DFT results

| compound | symmetry | method | result | experiment |
|---|---|---|---|---|
| ordered Si<sub>0.125</sub>Ge<sub>0.875</sub> | P-43m, cubic | DFT-PBEsol | density 4.976 g/cm³; lattice constant a 5.636 Å; mean distance from Si to its 4 nearest neighbours 2.412 Å; mean distance from Ge to its 4 nearest neighbours 2.445 Å | - |
| AlSiGeTaO8 | I-4m2 | DFT (LDA) | density 6.110 g/cm³; mean distance to the nearest neighbour 1.724 Å; lattice constant a 6.228 Å; lattice constant c 6.118 Å; mean distance from Si to its 4 nearest neighbours 1.612 Å; mean distance from Ge to its 4 nearest neighbours 1.751 Å | - |
| Y<sub>6</sub>GaBCPb | P4mm, tetragonal | DFT (LDA) | density 6.094 g/cm³; mean distance to the nearest neighbour 2.594 Å; lattice constant a 4.830 Å; lattice constant c 9.731 Å; mean distance from B to its 6 nearest neighbours 2.442 Å; mean distance from C to its 6 nearest neighbours 2.403 Å | - |
| ordered Cd<sub>0.5</sub>Mg<sub>0.25</sub>Zn<sub>0.25</sub>Te | P-42m, tetragonal | DFT-PBEsol | density 5.331 g/cm³; mean distance to the nearest neighbour 2.699 Å; mean distance from Zn to its 4 nearest neighbours 2.644 Å; mean distance from Mg to its 4 nearest neighbours 2.779 Å | - |
| ordered Mg<sub>0.25</sub>Zn<sub>0.75</sub>SiN<sub>2</sub> | P1, triclinic | DFT-PBE | density 4.341 g/cm³; mean distance to the nearest neighbour 1.830 Å; lattice constant a 5.064 Å; lattice constant b 5.289 Å; lattice constant c 6.353 Å; mean distance from Mg to its 4 nearest neighbours 2.089 Å | - |
| ordered Ba<sub>0.5</sub>Sr<sub>1.5</sub>In<sub>2</sub>O<sub>5</sub> | P1, triclinic | DFT-PBE | density 5.683 g/cm³; mean distance to the nearest neighbour 2.203 Å; lattice constant a 5.959 Å; lattice constant b 6.169 Å; lattice constant c 9.130 Å; mean distance from Ba to its 7 nearest neighbours 2.814 Å | - |
| 2H-silicon carbide | P6<sub>3</sub>mc, hexagonal | DFT-PBEsol | density 3.214 g/cm³; mean distance to the nearest neighbour 1.884 Å; mean distance from C to its 4 nearest neighbours 1.888 Å | density 3.2 g/cm³ (2H wurtzite, single crystal, X-ray density, X-ray diffraction) |
| Ca<sub>4</sub>HfSn<sub>3</sub>O<sub>12</sub> | P-1, triclinic | DFT (LDA) | density 6.096 g/cm³; mean distance to the nearest neighbour 2.100 Å; lattice constant a 5.460 Å; lattice constant b 5.651 Å; lattice constant c 7.830 Å; mean distance from Sn to its 6 nearest neighbours 2.056 Å | - |